Calculated properties

Formula & Case & Method & Remark & Result \\
\hline
amorphous multicomponent oxide with In, Ga and Zn cations in a mole ratio of 5:1:6 & O atom (bonded to 1 In and 3 Zn at 1.99 to 2.25 Å), non-defective cell, melt-quench realization 4 & r²SCAN with semicore states & such values missed their lab check; a learned potential made the glass & quadrupole coupling C_Q of ¹⁷O -1.30 MHz \\
gaseous PtBr⁺ & triplet, cation of: platinum monobromide & ωB97M-V//ωB97X-D3(BJ) & the singlet is spin-contaminated, so the true gap is probably about twice this & electronic energy of the singlet relative to the triplet 0.12 eV \\
amorphous SiO2 surface bearing 4.1 OH groups per nm² & TiI4 adsorbed, 1.45 nm² surface unit cell & r²SCAN+rVV10 & not checked against measurements; one patch of a glass that a learned potential made; the slab has a lower form & molecular adsorption energy (negative if bound) -0.78 eV \\
OH-terminated m-HfO2(-111) (terminal OH: 2.3 nm⁻², bridging OH: 2.3 nm⁻²) & surface Hf atom (bonded to 6 O and H; 1.6 Å below the adsorbate-free surface's top heavy atom) beside the adsorbed product of the step O-Hf(NEtMe)3* → O-HfH(NEtMe)2* + MeN=CHMe (earlier: Hf(NEtMe)4 binds at O-H and loses NEtMe as HNEtMe), surface coverage 0.76 nm⁻² & r²SCAN on r²SCAN+rVV10 geometries & the product may have lower forms & Bader charge of Hf (ground state) 2.61 e; Bader charge of Hf (with the core hole, counting its charge) 2.73 e \\